DFT results

- rhombohedral MgCaLi₂Cl₆ (R3): DFT-HSE06 calculated band gap 7.06 eV
- tetragonal Ni₃Fe₂V (P4/mmm): DFT-PBEsol calculated band gap 0.00 eV
- orthorhombic ordered SnSe₀.₅Te₀.₅ (Pmn2₁): evGW0@PBEsol calculated band gap 0.66 eV
- MnF3 (C2/c), spins parallel: DFT-HSE06 calculated band gap 0.00 eV
- tetragonal ordered PbS₀.₂₅Te₀.₇₅ (P4/mmm), -1% strain applied along the [001] axis: DFT-HSE06 calculated band gap 0.59 eV
- monoclinic O₂BrF (Cc), at p = 2 GPa: DD-RSH-CAM calculated band gap 6.32 eV
- monoclinic Zn₂Pb₄N₂AsP (Pm): DFT-HSE06 calculated band gap 0.51 eV
- PaRu2In (Fm-3m), +0.8% biaxial strain in the (001) plane: rVV10 calculated band gap 0.00 eV
- tetragonal LaTeSe₂O (P4/nmm), (001)-plane biaxial strain: +2.25%: r2SCAN+rVV10 calculated band gap 0.00 eV
- orthorhombic SO₂ (sulfurous anhydride) (Aea2), at p = 0.5 GPa: DFT-r2SCAN calculated band gap 3.08 eV
- orthorhombic NiPd₄Co₃ (Pmm2): HSE12s calculated band gap 0.00 eV
- tetragonal MnLa₂BaS₅ (I4/mcm), FM ordering: DFT-HSE06 calculated band gap 1.96 eV
- monoclinic C₄H₆N₆S₃ (C2/c): PBEsol+D3(BJ) calculated band gap 1.76 eV
- rhombohedral Sb₂Se₂Te (R3m), [112̄0]–[11̄00] shear strain: +0.75%: HSE06+D3 calculated band gap 0.65 eV
- monoclinic Co₂Pt₃Mn (Pm), at the lattice parameters of MnFe₃Co₂: PBEsol+DMFT calculated band gap 0.00 eV
- monoclinic Sr₁₂Si₃GeO₄ (Pm), ε = +3% along [001], all other strain components zero: CAM-B3LYP calculated band gap 3.30 eV
- tetragonal MgBa₂Se₂F₂ (P4̄m2), at the lattice parameters of Ba₂CdSe₂F₂: DFT-PBEsol calculated band gap 2.54 eV
- orthorhombic CuCoWNb (Pmm2): DFT-r2SCAN calculated band gap 0.00 eV
- orthorhombic SnGeSeTe (Pmmm), at p = 2 GPa: DFT-r2SCAN calculated band gap 0.00 eV
- MgPb3S3Se (R3m), +1.5% biaxial strain in the (0001) plane: revPBE0 calculated band gap 1.58 eV
- monoclinic Hg₂Sn₄S₃Te₃ (Pm), at p = 1 GPa: HSEsol calculated band gap 0.77 eV
- monoclinic C₈H₁₀N₂ (P2₁/c), at p = 2 GPa: HISS calculated band gap 8.09 eV
- Ta7Mo (Pmmm): TPSS calculated band gap 0.00 eV
- tetragonal In₅LiS₄Se₄ (P4̄2m), -2% strain applied along the [110] axis: DFT-HSE06 calculated band gap 2.08 eV